SiO2 on Si0.75Ge0.25(110) strained to Si, Si dangling bond (backed by three Si, a centre of the Pb family) near the interface, 0.9 Å into the Si0.75Ge0.25 from interface 1, total charge 0, reaction: Si• + H2S → Si-SH + H / r2SCAN+rVV10 (remark: one path at one site in one model; the bonds that change differ from those named; the released atom ends up bonded, not free; not checked against measurements) / energy of the transition state with respect to the neutral dangling bond plus free H2S 0.57 eV